Computed values

PBEsol on HSE06 geometries gives substitutional hafnium on the aluminum site complexed with an aluminum monovacancy (Hf_Al–V_Al) in α-alumina (R-3c) (charge 0, spin 1, about C1 symmetry, nucleus: Al with 6 O at 1.82 to 1.98 Å, 1.93 Å from the atom with the most spin, mean of 2 alike) an aluminum-27 nuclear quadrupole coupling eQV_zz/h of 3.33 MHz and a Voronoi spin population of the atom of -0.003 electrons.

PBEsol on HSE06 geometries predicts that substitutional hafnium on the aluminum site complexed with substitutional lithium on the aluminum site (Hf_Al–Li_Al) in wurtzite aluminum nitride (P63mc) (charge 0, spin 1/2, about C1 symmetry, nucleus: Al with 4 N at 1.87 to 1.89 Å, 1.89 Å from the atom with the most spin, the lower in isotropic coupling's size of 2 such) (remark: the sign means little, as η is near 1) has an aluminum-27 nuclear quadrupole coupling eQV_zz/h of 2.60 MHz.